Calculated properties

Within DD-RSH-CAM, H on Te's site in ZnTe (space group F-43m) is found to have a distance from the H atom to its nearest neighbour, Zn (charge +1) of 1.80 Å, a displacement of the H atom from the lattice site (charge +1) of 0.93 Å, a distance from the H atom to its nearest neighbour, Zn (charge -1) of 1.66 Å, a displacement of the H atom from the lattice site (charge -1) of 1.43 Å, a distance from the H atom to its nearest neighbour, Zn (charge -2) of 1.64 Å and a displacement of the H atom from the lattice site (charge -2) of 1.57 Å. atomic F adsorbed on α-quartz SiO2(0001) with 9.7 F per nm² (at an adsorbate coverage of 0.70 per square nanometre) was studied in r2SCAN+rVV10 (remark: a bond of the surface opens), where its deformation energy of the surface equals 6.54 eV, its interaction energy of the deformed adsorbate and surface equals -7.49 eV, its nonlocal dispersion term of the adsorption energy equals -0.05 eV, its zero-point energy change on adsorption equals 0.07 eV and its highest harmonic wavenumber of the adsorbate equals 977 cm-1. Within r2SCAN+rVV10//rev-vdW-DF2, CH3CH2OH* dissociation to CH3CHOH* + H* on Cl/Rh(111) with 6.0 Cl atoms/nm² (1.01 nm² surface supercell) (remark: not checked against measurements; the slab's lower magnetic state isn't used) is found to have a reaction energy (each species adsorbed separately) of 0.23 eV. a single gas-phase pair of neutral He and Na atoms (unrestricted formalism, lowest electronic state obtained) was studied in scalar-relativistic r2SCAN, where its expectation value of S² (0.6 Å apart) equals 0.75, its expectation value of S² (0.7 Å apart) equals 0.75, its expectation value of S² (0.8 Å apart) equals 0.75, its expectation value of S² (0.9 Å apart) equals 0.75, its expectation value of S² (1 Å apart) equals 0.75 and its expectation value of S² (1.1 Å apart) equals 0.75. A Ga atom (bonded to 4 O; 3.18 Å from the defect) (the higher in coupling of 2 such) at interstitial H (charge +1; as a hydroxyl; nearest metals Zn at 2.5 Å, Zn at 2.5 Å, Zn at 2.5 Å, Ga at 3.2 Å and Ga at 3.2 Å) in amorphous mixed oxide of indium, gallium and zinc in the atomic proportions 1:2:1 was studied in LAK on r2SCAN geometries (remark: such values missed their lab check; a learned potential made the glass), where its quadrupole coupling C_Q of ⁷¹Ga equals 13.9 MHz. Within r2SCAN with HSE06 band edges, W on Al's site in CuAu-ordered GaAlAs2 (space group P-4m2) (an ordered alloy, in the growth that favours it most, with chemical potentials relative to the elements of 0 eV for W and -1.09 eV for Al) (remark: not checked against measurements) is found to have a formation energy with Fermi level in mid gap of 2.68 eV. Within PBE0-D3(BJ), gaseous Ba(nacnac)2 (nacnac: N,N'-dimethyl-2,4-pentanediiminato) is found to have a dipole moment of 2.90 D, a HOMO energy of -4.73 eV, a theoretical HOMO-LUMO gap of 4.09 eV, a zero-point energy of 1005.4 kJ/mol, a standard entropy at 298 K of 703 J/(mol K) and a harmonic wavenumber of the strongest infrared band of 1544 cm-1. Within harmonic transition-state theory on RPBE//rev-vdW-DF2, the MoI4* + SiCl3* → MoI3* + SiCl3I* step on the (112) surface of tetragonal MoSi2 with Si termination (remark: the surface itself rearranges; only an estimate, as no saddle converged) is found to have a log10 of the forward rate constant in s⁻¹ (200 °C, per site at unit coverages) of -4.0, a log10 of the forward rate constant in s⁻¹ (300 °C, per site at unit coverages) of -1.1, a log10 of the forward rate constant in s⁻¹ (400 °C, per site at unit coverages) of 0.9 and a log10 of the backward rate constant in s⁻¹ (300 °C, per site at unit coverages) of -6.1. Within HSE06 on r2SCAN geometries, an O atom (bonded to 1 Ga and 2 Zn; 2.90 Å from the defect) at an O vacancy holding one H (charge -1; as H on metal; the missing O was bonded to 2 Ga and 1 Zn; nearest metals Ga at 1.6 Å, Ga at 1.7 Å, Zn at 2.1 Å, Zn at 2.6 Å and Zn at 3.5 Å) in non-crystalline Ga-Zn oxide of metal composition Ga:Zn = 1:2 (remark: such values missed their lab check; a learned potential made the glass; metals trap two of the electrons, and in HSE06 such forms are almost never as stable as charge +1) is found to have a quadrupole coupling C_Q of ¹⁷O of 4.76 MHz. Within r²SCAN, cleavage on the (110) plane of PtAl2 (space group Fm-3m) (fluorite-type structure, cut between atomic planes 2.09 Å apart, with Pt and Al outermost on both sides) is found to have a rigid separation energy (at a rigid opening of 0.15 Å) of 0.092 J/m², a rigid separation energy (at a rigid opening of 0.3 Å) of 0.310 J/m², a rigid separation energy (at a rigid opening of 0.45 Å) of 0.595 J/m², a rigid separation energy (at a rigid opening of 0.6 Å) of 0.904 J/m², a rigid separation energy (at a rigid opening of 0.8 Å) of 1.314 J/m² and a rigid separation energy (at a rigid opening of 1.05 Å) of 1.763 J/m². Within ωB97M-V/C-PCM//B3LYP-D4 with no outer waters, [RuO(H2O)5]²⁺ + HF ⇌ [RuF(OH)(H2O)4]²⁺ + H2O in water (remark: not checked against measurements, and ωB97M-V/SMD's mean absolute error on binding constants is 8.1 log units) is found to have a log10 of the equilibrium constant at 25 °C of -6.8. the CH2N(a) → CH2(a) + N(a) step on the TiN(100) slab with a terminating layer of N and Ti atoms was studied in optB88-vdW//rev-vdW-DF2 (remark: the same calculation in rev-vdW-DF2 missed its lab check; a much lower path may exist), where its activation barrier from the adsorbed reactant equals 2.75 eV.